Crystal, Symmetry, Case, Theory, Remark, Result
ordered W0.75Mo0.25, "R-3m, no. 166", -, vdW-DF-C09, -, electronic density of states near the Fermi level (within about 0.2 eV) 0.496 states/eV per atom; ⟨v_F⟩ 7.837 10⁵ m/s
Li3Fe3NbO8, "R-3m, no. 166", +1.5% uniaxial strain along [0001], GGA-PBE, doubtful, electronic density of states near the Fermi level (within about 0.4 eV) 0.327 states/eV per atom; spin polarization near the Fermi level -75.98 %
ZnP4, P41212, -2.4% uniaxial strain along [100], GGA-PBEsol, -, "harmonic average of the effective mass of holes over crystal directions 0.559 mₑ; strain energy 2.975 meV per atom; σ (uniaxial, tension positive) -2.125 GPa"
CuPt-ordered Ga0.5Al0.5As, -, +3% uniaxial strain along [0001], GW (G0W0@PBE), -, theoretical E_g^dir 1.277 eV
1T-platinum ditelluride, -, -, r2SCAN+rVV10, -, electronic density of states near the Fermi level (within about 0.2 eV) 0.383 states/eV per atom; ⟨v_F⟩ 5.570 10⁵ m/s
Mg2Cd4SeTe5, "Pmm2, no. 25", -, PBEsol+D3(BJ), -, cell volume per atom 31.5 Å3/atom
HfTi3CN3, "Amm2, no. 38", -, GGA-PBE, doubtful: it includes the strain energy of another functional's geometry, E_form -1.58 eV atom⁻¹
W2Mo2S3Se5, P3m1, -, PBE+D3(BJ), -, theoretical E_g^dir 1.082 eV
GeSi2N4, "Pm, no. 6", "-2.25% biaxial strain in the (010) plane, other dimensions held", GGA-PBE, -, harmonic average of the effective mass of holes over crystal directions 1.134 mₑ; mean in-plane stress σ_∥ (positive = tensile) -12.63 GPa
titanium disulfide, "Fm-3m, no. 225", on the lattice of ZrS2, PW91, doubtful, electronic density of states near the Fermi level (within about 0.2 eV) 0.972 states/eV per atom
TiVHg, "I4mm, no. 107", -, GGA-PBE, "doubtful: the cells may be in different spin or electronic states, so their differences needn't come from the stated change", electronic density of states near the Fermi level (within about 0.2 eV) 1.118 states/eV per atom; ⟨v_F⟩ 2.455 10⁵ m/s
ordered InSb0.5As0.5, "P-4m2, no. 115", -, r²SCAN, -, cell volume per atom 31.8 Å3/atom